With rev-vdW-DF2 on r2SCAN+rVV10 geometries, we obtain for one Re atom on free-standing pristine monolayer 1T-ZrS2 (remark: the same calculation in r2SCAN+rVV10 missed its lab check; may not be converged; a second code binds it more weakly) an E<sub>sheet</sub> + E<sub>free</sub> atom − E<sub>sheet</sub>+atom at the most stable site of 4.79 eV and an energy at the penetration transition state, referenced to the free atom of -3.21 eV.
Calculations on the reactant complex of the gas-phase ligand exchange ReCl5 + Si2H6 → ReHCl4 + SiH3SiH2Cl (triplet) with r2SCAN-D4//ωB97X-D3(BJ) (ωB97X-V for some structures) (remark: not checked against measurements; strong spin-orbit coupling is left out) yield a ΔH_298 with respect to the isolated reactants of -10.7 kJ/mol.
Calculations on dissociative ionization of gaseous Mo(CO)(N2) to Mo(N2)⁺ + CO + 2e⁻ by electron impact with ωB97M-V//ωB97X-D3(BJ) (remark: not checked against measurements; a ground state's spin is unsure) yield a thermochemical threshold at 0 K of 7.24 eV.
With PBE0-D3(BJ)//ωB97X-D3(BJ), we obtain for the gas-phase dissociation Zn(SiH3)2 → Zn(SiH3) + SiH3 (remark: not checked against measurements) a BDE at 0 K of 2.75 eV.
With DFT (r2SCAN), we obtain for an interstitial O2 molecule in amorphous InGaZnO4 of low density (5.24 g/cm³) (at a site beside a void where it rests at charge 0 as a triplet O2 molecule, with O bonded to no metal, and O bonded to no metal) (remark: a learned potential made the glass; not checked against measurements, and a related check on crystals missed; one site in one model) a correlation energy U of 0.02 eV.
Calculations on the reaction Ti* + 2 AlCl3(g) → [2 Al in Ti's place, with 2 Cl adsorbed]* + TiCl4(g) at a top Ti atom (originally bonded to 5 O) on bare anatase TiO2(101) (1.55 nm² cell) with ωB97M-V//r2SCAN+rVV10 (remark: not checked against measurements) yield a reaction energy of the conversion of -3.37 eV.
With HSE06 (relaxed in HSE06), we obtain for oxygen vacancy (V_O) in amorphous indium zinc oxide with In:Zn = 1:3 (mean over samples, Fermi level at the conduction band minimum, against ½O2) (remark: a learned potential made the glass; not checked against measurements) an E<sub>f</sub> + E<sub>m</sub> (lowest formation energy, long-range migration barrier), q = +2 of 3.10 eV.
With r2SCAN+rVV10, we obtain for a 3-atom Rh cluster on bare α-MoO3(010) (lowest flat-lying form) a d<sub>min</sub>(Rh-Rh) in the cluster of 2.53 Å, a shortest adsorbate–O(surface) distance of 1.94 Å, an overall charge state of the cluster from Bader charge analysis of 1.41 e, a cluster-projected net spin moment, Hirshfeld scheme of 0.9 μ_B and an E<sub>adh</sub>, frozen free-cluster reference (positive = bound) of 6.82 eV.
With ωB97X-D3(BJ), we obtain for the product complex of the gas-phase reaction SiCl(CH3)3 + Si(OH)3(Si(OH)3) → Si(CH3)3(Si(OH)3) + SiCl(OH)3 (singlet; second reactant: a molecular model of an oxygen vacancy, which is an Si-Si bond; surface modeled: silica) a Si–Cl distance (bond broken in the reaction) of 4.46 Å, a Mayer bond index of the Si-Cl bond that the reaction cleaves of 0.00, a breaking Si–Si bond length of 4.20 Å, a Mayer BO for the Si-Si bond that undergoes cleavage of 0.00, a silicon–silicon distance for the bond formed by the reaction of 2.33 Å and a MBO(Si–Si) for the bond made in the reaction of 0.88.
With binary-encounter-Bethe (BEB) theory on Hartree-Fock orbitals with an ωB97M-V threshold, we obtain for gaseous TiOCl2 (name: dichlorooxotitanium) (remark: not checked against measurements; Hartree-Fock's electronic state may differ from DFT's) a total cross section for ionization by electron impact at 100 eV of 9.93 Å², a total cross section for ionization by electron impact at 200 eV of 8.06 Å², a total cross section for ionization by electron impact at 500 eV of 4.82 Å² and a total cross section for ionization by electron impact at 1000 eV of 2.95 Å².
Calculations on gaseous WCl2⁻ (quartet, anion of: tungsten dichloride) with B2GP-PLYP-D3(BJ)//ωB97X-D3(BJ) (remark: a ground state's spin is unsure) yield a sextet–quartet electronic energy gap, E(sextet) − E(quartet) of 0.02 eV.
Calculations on SrMgIn<sub>3</sub> [I-4m2] (r2SCAN structure) with r2SCAN + SOC + Boltzmann transport with a constant relaxation time (remark: the same calculation in r2SCAN missed its lab check on Hall coefficients for a constant mean free path; so anisotropic that a polycrystal's value can lie far from the mean) yield an ordinary low-field Hall coefficient R<sub>H</sub> for B ∥ a at 295 K (negative for electrons) of 0.853 ×10⁻¹⁰ m³/C, a low-field ordinary Hall coefficient R<sub>H</sub> at 295 K for B ∥ c of -0.471 ×10⁻¹⁰ m³/C and a direction-averaged ordinary low-field Hall coefficient R<sub>H</sub> at 295 K (negative for electrons) of 0.411 ×10⁻¹⁰ m³/C.
With optB88-vdW on rev-vdW-DF2 geometries, we obtain for an ordered monolayer of the alkyne C14H26 (R-C≡CH → RCC* + ½ H2, R = dodecyl) on clean W(110) (3.54 molecules per nm², 1 per cell) (remark: this kind of calculation missed its lab check; such changes were mostly too negative; noisy by about 0.05 eV) a change in work function after coating (Δφ) of -0.98 eV.
Calculations on (1,3-cyclohexadiene)(p-cymene)ruthenium adsorbed on AlN(0001) with 3/4 ML NH<sub>2</sub> and 1/4 ML NH<sub>3</sub> on the top-layer Al atoms (1.00 nm² cell, gas at 10 Pa) with transition-state theory on HSE06-D3(BJ)//r2SCAN+rVV10 (remark: not checked against measurements; crowded by its periodic images; the polar slab has an unscreened field) yield a log10(θ) at adsorption-desorption equilibrium for the intact molecule, 250 °C, reactions ignored of -5.6.
Calculations on Ni<sub>3</sub>Sn [P6<sub>3</sub>/mmc] with r2SCAN + Boltzmann transport (remark: this method missed its lab check) yield an a-axis phonon-limited resistivity at 373 K of 21.7 μΩ cm, a ρ<sub>ph</sub> along the c axis at 373 K of 8.79 μΩ cm and a directionally averaged electron-phonon resistivity at 373 K of 14.6 μΩ cm.
Calculations on LaIr<sub>2</sub>Si<sub>2</sub> [P4/nmm] (r2SCAN structure) with r2SCAN + SOC yield a ⟨v<sub>F</sub>⟩ of 4.74 ×10⁵ m/s.
Calculations on the second intermediate in the aqueous cleavage of the Ga-O bond of Ga(OH)2(H2O)-OSi(OH)3 (a cluster model of a silicate of Ga) by HF2⁻ (3 further explicit waters, etchant at 1 mol/L, a path on which the metal first binds the new group; at this point: with the bond whole and a new group other than water on the metal) with ωB97M-V/SMD//B3LYP-D4 yield a Wiberg bond order (WBO) of the gallium–oxygen bond to the leaving group of 0.54, an intrinsic atomic orbital partial charge on the central gallium atom of 1.36 e and an IAO charge q(O) of the leaving atom of -1.02 e.
Calculations on the reaction CHCOH* → COH* + CH* on Ni(111) with rev-vdW-DF2 (remark: this method missed its lab check) yield an E<sub>TS</sub> − E<sub>IS</sub>, with the adsorbed reactant as initial state of 0.96 eV and an apparent activation energy relative to the gas-phase reactant of -2.33 eV.
With r2SCAN + transition-state theory with r2SCAN vibrations, we obtain for the point defect La<sub>i</sub> in Al<sub>2</sub>La [Fd-3m] (remark: this method missed its lab check on diffusion in compounds; its lowest form is La on Al's site plus Al interstitial; a lower path may exist) a log10(D<sub>defect</sub> / cm² s⁻¹) at 300 °C of -17.3.
With DFT (PBEsol), we obtain for S substitution for Si at the (111) TB in MnP-type NiSi (one solute atom per 1.14 nm²) (remark: not checked against measurements) a ΔE<sub>seg</sub> for the lowest-energy segregation site, bulk NiSi substitutional reference (negative = attractive) of -0.55 eV.
With r2SCAN+rVV10, we obtain for the reaction O-H* + Hf(MeCp)2Me2 → O-Hf(MeCp)2Me* + CH4 (Hf(MeCp)2Me2 = dimethylbis(methylcyclopentadienyl)hafnium) at a full inhibitor layer of (dimethylamino)trimethylsilane (bound by SiMe3(NMe2) + H* → SiC3H9* + C2H7N; 2.8 per nm²) on a-SiO<sub>2</sub> (4.1 OH/nm²) (1.45 nm² cell) (remark: not checked against measurements; from a constrained structure, not a true saddle; one patch of a glass that a learned potential made; the slab has a lower form) a transition-state energy referenced to the reactants at infinite separation of 1.72 eV, an E<sub>a</sub> from the adsorbed state of 2.35 eV and a ΔE<sub>TS</sub>, inhibited minus uninhibited surface, each at its best site of 2.24 eV.
With PBE0-D3(BJ)/SMD//B3LYP-D4, we obtain for Si–N bond cleavage by aqueous HF<sub>2</sub>⁻ in the silicon nitride cluster model Si(NH<sub>2</sub>)<sub>3</sub>-NHSiF<sub>3</sub> (3 further explicit waters, etchant at 1 mol/L, associative path) (remark: this method missed its lab check; in ωB97M-V/SMD it lies below a neighboring minimum, so is no barrier from that side) a ΔG(isolated reactants → TS3) at 25 °C with Si-N bond breaking and H transfer in TS3 of 39.4 kJ/mol.
With ωB97X-D3(BJ), we obtain for gaseous Fe(NO)2⁺ (doublet, cation of: dinitrosyliron) a distance between the central Fe atom and a coordinating N atom of 1.753 Å and a θ_N-Fe-N of 125 °.
With DFT (r2SCAN), we obtain for hydrogen interstitial defect in a-Ga-Zn-O, Ga/Zn = 1/2 (156-atom sample no. 1, Fermi level at the conduction band minimum, against ½H2) (remark: a learned potential made the glass; not checked against measurements) a site-minimum formation energy, charge +1 of -0.69 eV, a lowest formation energy over sites at charge -1, considering only hydride configurations at -1 of 0.29 eV and a formation energy of the charge -1 defect at its most stable site as an OH group with two electrons trapped alongside of 0.32 eV.
With optB88-vdW//r2SCAN+rVV10, we obtain for the reaction RuO4 → RuO3* + O* at a full inhibitor layer of HCOOH (bound by HCOOH → CHO2* + ½ H2; 6.7 per nm²), less one molecule per cell, on bare Cu(111) (1.48 nm² cell) (remark: not checked against measurements; the inhibitors move aside, over an unknown barrier) a reaction energy to the adsorbed products, relative to the separated reactants of -1.92 eV.
With r2SCAN+rVV10, we obtain for one Cu atom on free-standing monolayer 1H-MoSe2 with one Se vacancy in the upper face (at the transition state for passing through) an energy cost of deforming the sheet of 2.54 eV.
Calculations on Re segregated at the Σ9 (114)[1-10] symmetric tilt grain boundary in bcc Mo (one solute atom per 0.84 nm²) with DFT (PBEsol) (remark: only its sign in r2SCAN was checked against measurements) yield a Δ(2γ_int) per solute atom in the Rice-Wang model, solute in the as-cleaved position (negative = embrittling) of 0.66 eV.
With RPBE//rev-vdW-DF2, we obtain for SiCH3/IrSi(011), Si-terminated, axes b < a < c (remark: the same calculation in rev-vdW-DF2 missed its lab check) a formation energy relative to CH<sub>4</sub>(g), SiH<sub>4</sub>(g) and H<sub>2</sub>(g) of -0.44 eV.
Calculations on wurtzite AlN co-doped with Zn (8.33% of cation sites) and Ti (8.33% of cation sites) ((0001) film at +3% biaxial strain, one quasi-random Al40Zn4Ti4N48 cell) with r2SCAN+rVV10 (remark: not checked against measurements) yield a static relative permittivity ε<sub>r</sub> normal to c at constant strain of 9.39 and a clamped static relative permittivity along the c axis of 12.84.
With rev-vdW-DF2, we obtain for the elementary step CH<sub>3</sub>CCHCCH<sub>3</sub>* → CH<sub>3</sub>CCH* + CH<sub>3</sub>C* on NiAl(110) with mixed Al/Ni termination (remark: not checked against measurements) a reaction energy with each species adsorbed separately of -0.23 eV.
Calculations on CoSi2 [Fm-3m] (fluorite-type structure, under a constant hydrostatic pressure of 8 GPa, in tension along [111], other stresses relaxed, stress and strain counted from the hydrostatic state) with DFT (r2SCAN) (remark: the structure may change to another form before the highest stress) yield an effective elastic modulus of the slowest sound wave at tensile strain ε = 17.5% of 23.5 GPa and an effective elastic modulus of the slowest sound wave at tensile strain ε = 22.5% of 24.8 GPa.
With r2SCAN-D4/SMD//B3LYP-D4, we obtain for the aqueous cleavage of the Ge-Si bond of Ge(GeH3)(SiH3)(OH)-SiH3 (a cluster model of SiGe) by OH⁻ (3 further explicit waters, etchant at 1 mol/L, associative path) (remark: this method missed its lab check) a Gibbs free energy of the reactant complex relative to the separated reactants at 25 °C of 3.8 kJ/mol, a Gibbs free energy difference ΔG at 25 °C of transition state 1 (Ge-O formation accompanied by H transfer) with respect to the sum of the isolated reactants of 27.9 kJ/mol, a Gibbs free energy at 25 °C of adduct intermediate Int1 referenced to the infinitely separated reactants of 29.6 kJ/mol, a free energy of intermediate 2, with the bond cleaved and a new group on the centre, relative to the isolated reactants at 25 °C of 77.4 kJ/mol, a free energy of the H-transfer transition state TS3 relative to the isolated reactants at 25 °C of 75.6 kJ/mol and a ΔG(separated reactants → product complex) at 25 °C of 1.9 kJ/mol.